Calculated properties

Calculations on Sn<sub>2</sub>GeSe<sub>3</sub> in #164 (shear strain of +3% between the [11-20] and [0001] directions) with PBE yield a strain energy per atom of 3.454 meV atom⁻¹ and a shear stress component of 1.416 GPa. With Tersoff (force field), we obtain for GeSi<sub>2</sub> in #12 (under uniaxial strain of -1.5% in the [100] direction) a strain energy per atom of 2.074 meV atom⁻¹ and a tension-positive uniaxial stress of -2.115 GPa. With PBE, we obtain for Pt<sub>6</sub>PbSb in #123 (under uniaxial strain of -0.75% in the [110] direction) a strain energy per atom of 0.327 meV atom⁻¹ and a tension-positive uniaxial stress of -0.795 GPa. Calculations on Nb3AlC2 in P63/mmc (-1% biaxial strain in the (0001) plane) with CHGNet 0.3.0 (machine-learned potential) yield a strain energy per atom of 1.291 meV atom⁻¹ and a mean in-plane stress (negative in compression) of -1.623 GPa. Calculations on Al<sub>2</sub>B<sub>3</sub>N<sub>5</sub> in #8 (biaxial ε<sub>∥</sub> = -4.5%, (001) plane) with PET-OMat-S (machine-learned potential) yield a strain energy per atom of 63.24 meV atom⁻¹ and a mean in-plane stress (negative in compression) of -27.60 GPa. With PET-MAD-S 1.6 (machine-learned potential), we obtain for Cd<sub>2</sub>HgS<sub>2</sub>Se in #156 (biaxial ε<sub>∥</sub> = +1.6%, (0001) plane) a strain energy per atom of 3.597 meV atom⁻¹ and a mean in-plane stress (negative in compression) of 1.344 GPa. With PBEsol, we obtain for MgCd2S2Se in P3m1 (-1.6% biaxial strain in the (11-20) plane) a strain energy per atom of 3.565 meV atom⁻¹ and a mean in-plane stress (negative in compression) of -1.311 GPa. With non-SCC DFTB (tight binding), we obtain for β-Si<sub>3</sub>N<sub>4</sub> (biaxial ε<sub>∥</sub> = -2.4%, (10-10) plane) a strain energy per atom of 19.04 meV atom⁻¹ and a mean in-plane stress (negative in compression) of -12.30 GPa. With SevenNet-0 (machine-learned potential), we obtain for SrCaNi<sub>4</sub>As<sub>4</sub> in #12 (under uniaxial strain of +1% in the [100] direction) a strain energy per atom of 0.361 meV atom⁻¹ and a tension-positive uniaxial stress of 0.652 GPa. Calculations on PtNiGeSi in #31 (biaxial ε<sub>∥</sub> = +2.25%, (100) plane) with r2SCAN (remark: doubtful: it includes the strain energy of another functional's geometry) yield a strain energy per atom of 5.093 meV atom⁻¹. With PET-OMat-S (machine-learned potential), we obtain for CuCo<sub>2</sub>MnGe<sub>2</sub> in #164 (shear strain of +2.25% between the [1-100] and [0001] directions) a strain energy per atom of 0.536 meV atom⁻¹ and a shear stress component of 0.630 GPa. Calculations on HfZr3O8 in P-4m2 (-0.8% biaxial strain in the (001) plane) with PET-OMAD-S (machine-learned potential) yield a strain energy per atom of 2.440 meV atom⁻¹ and a mean in-plane stress (negative in compression) of -4.484 GPa. Calculations on Mg<sub>2</sub>SnGeO<sub>6</sub> in #146 (under uniaxial strain of +1% in the [11-20] direction) with rigid-ion Morse (force field) yield a strain energy per atom of 0.868 meV atom⁻¹ and a tension-positive uniaxial stress of 2.559 GPa. With PBE, we obtain for In<sub>3</sub>Al<sub>4</sub>P<sub>5</sub>As<sub>2</sub> in #8 (shear strain of +3.6% between the [001] and [010] directions) a strain energy per atom of 4.398 meV atom⁻¹ and a shear stress component of 1.645 GPa. Calculations on B<sub>2</sub>NP in #156 (+3% [0001] uniaxial strain, lateral dimensions fixed) with GFN1-xTB (tight binding) yield a strain energy per atom of 14.62 meV atom⁻¹ and a tension-positive uniaxial stress of 16.81 GPa. Calculations on wurtzite BAs in #186 (+2.4% (0001) biaxial strain, out-of-plane dimension fixed) with r2SCAN yield a strain energy per atom of 18.42 meV atom⁻¹ and a mean in-plane stress (negative in compression) of 8.604 GPa. Calculations on skutterudite IrSb<sub>3</sub> (under uniaxial strain of +0.8% in the [111] direction) with MACE-MPA-0+D3(BJ) (machine-learned potential) yield a strain energy per atom of 0.741 meV atom⁻¹ and a tension-positive uniaxial stress of 1.187 GPa. With PET-OMat-S (machine-learned potential), we obtain for MnB<sub>2</sub> in #191 (biaxial ε<sub>∥</sub> = -1.6%, (0001) plane) a strain energy per atom of 8.578 meV atom⁻¹ and a mean in-plane stress (negative in compression) of -11.36 GPa. Calculations on Si<sub>3</sub>Ge<sub>2</sub>Sn in #156 (+1% (0001) biaxial strain, out-of-plane dimension fixed) with WC yield a strain energy per atom of 2.536 meV atom⁻¹ and a mean in-plane stress (negative in compression) of 1.728 GPa. With PBEsol, we obtain for InAlO3 in R3m (-3% biaxial strain in the (11-20) plane) a strain energy per atom of 19.07 meV atom⁻¹ and a mean in-plane stress (negative in compression) of -8.921 GPa. With PET-OMat-S (machine-learned potential), we obtain for Zn<sub>2</sub>SSe in #156 (+1.6% (0001) biaxial strain, out-of-plane dimension fixed) a strain energy per atom of 5.054 meV atom⁻¹ and a mean in-plane stress (negative in compression) of 2.208 GPa. Calculations on BaSrTi<sub>2</sub>O<sub>6</sub> in #38 (+1% (010) biaxial strain, out-of-plane dimension fixed) with rigid-ion Morse (force field) (remark: doubtful) yield a strain energy per atom of 3.049 meV atom⁻¹ and a mean in-plane stress (negative in compression) of 3.826 GPa. With MACE-MPA-0 (machine-learned potential), we obtain for LiLa<sub>2</sub>RuO<sub>6</sub> in #14 (under uniaxial strain of -1.5% in the [010] direction) (remark: not the ground state) a strain energy per atom of 0.560 meV atom⁻¹ and a tension-positive uniaxial stress of -0.981 GPa. Calculations on a two-dimensional structure of MoSSe (strained -3% along both in-plane axes) with SCAN yield a strain energy per atom of 28.02 meV atom⁻¹ and an average in-plane stress (tensile positive) of -5.340 N/m. With PET-OMat-S (machine-learned potential), we obtain for Rh3PtNi2Al6 in P4mm (-2.25% biaxial strain in the (001) plane) a strain energy per atom of 7.046 meV atom⁻¹ and a mean in-plane stress (negative in compression) of -3.974 GPa. Calculations on BaPbZr<sub>2</sub>O<sub>6</sub> in #38 (biaxial ε<sub>∥</sub> = +1.2%, (001) plane) with PET-OMat-S (machine-learned potential) yield a strain energy per atom of 3.453 meV atom⁻¹ and a mean in-plane stress (negative in compression) of 3.091 GPa. With SevenNet-0 (machine-learned potential), we obtain for CsOs<sub>2</sub>O<sub>6</sub> in #227 (under uniaxial strain of +1% in the [001] direction) a strain energy per atom of 0.623 meV atom⁻¹ and a tension-positive uniaxial stress of 1.315 GPa. With MACE-MPA-0 (machine-learned potential), we obtain for FePtNi in #156 (biaxial ε<sub>∥</sub> = +0.8%, (11-20) plane) a strain energy per atom of 1.748 meV atom⁻¹ and a mean in-plane stress (negative in compression) of 2.638 GPa. Calculations on HfSnPtSe<sub>6</sub> in #156 (+2% [1-100] uniaxial strain, lateral dimensions fixed) with PBE+D3(BJ) yield a strain energy per atom of 3.420 meV atom⁻¹ and a tension-positive uniaxial stress of 2.391 GPa. Calculations on wurtzite GaN (biaxial ε<sub>∥</sub> = +1.5%, (0001) plane) with PBE yield a strain energy per atom of 6.227 meV atom⁻¹ and a mean in-plane stress (negative in compression) of 5.630 GPa. With PET-MAD-S 1.6 (machine-learned potential), we obtain for KScO<sub>2</sub> in #166 (+3% [1-100] uniaxial strain, lateral dimensions fixed) a strain energy per atom of 8.208 meV atom⁻¹ and a tension-positive uniaxial stress of 6.186 GPa. With PET-MAD-S 1.6 (machine-learned potential), we obtain for InLiO in #123 (biaxial ε<sub>∥</sub> = -0.8%, (110) plane) a strain energy per atom of 1.651 meV atom⁻¹ and a mean in-plane stress (negative in compression) of -2.660 GPa.